Calculated properties

Task: estimate the LAK on r²SCAN geometries result for GaAs (space group F-43m) doped with 3.4×10²⁰ cm⁻³ Zr occupying 1.56% of the Ga sublattice (regularly spaced neutral dopants, constrained to the pristine r2SCAN cell, no SO coupling) (remark: not checked against measurements).
Answer: v_doped/v_undoped (conduction band velocity, supercell folding corrected, at the filling level for one electron per dopant) 0.90, fraction of spectral weight remaining in the unfolded conduction band at the one-electron-per-dopant filling level 87 %, projection of the conduction band onto Zr atoms at the Fermi energy for one electron per dopant atom 6.0 % and projected weight of the undoped conduction band on the atom to be replaced, at the level one electron per dopant would reach 0.9 %

Q: What does DFT (r2SCAN) give for β-phase Ga2O3 (C2/m) at a doping level of 1.6×10²¹ cm⁻³ (Ta substituting for 4.17% of the Ga atoms) (periodically repeated neutral dopants, site with 6 O neighbors and point symmetry m, r2SCAN lattice constants of the pristine host, no SOC) (remark: not checked against measurements)?
A: The zone-folding-corrected Fermi velocity ratio v_F(doped)/v_F(undoped band) is 0.96, the fraction of spectral weight remaining in the unfolded band at the Fermi surface (FS) is 95 %, the relative Ta weight in the band's Fermi-surface states is 2.2 % and the replaced-atom character of the undoped band at the Fermi surface is 2.0 %.